formula; symmetry; theory; bulk modulus B_0 [GPa]
Nb2TiSi2; No. 127; GGA-PBEsol; 193
Rh2V; No. 62; GGA-PBEsol; 265
Hf4Pd2AgAu5; I4mm; MACE-MPA-0 (machine-learned potential); 164
SnPdS4; No. 2; r2SCAN+D3(BJ); 46
PbAt2; No. 36; r2SCAN+rVV10; 15
CdHgGeSiP4; I-4; LDA; 87
H2HgNCl; Pmma; LDA; 52
ZnAlPS; R3m; GGA-PBEsol; 81
Al2S2Se; No. 12; rev-vdW-DF2; 35
Co3Mn; No. 187; PET-OMat-S (machine-learned potential); 69
Fe2CoNiGe8; Immm; GGA-PBEsol; 121
strontium tellurate; No. 13; BEEF-vdW; 79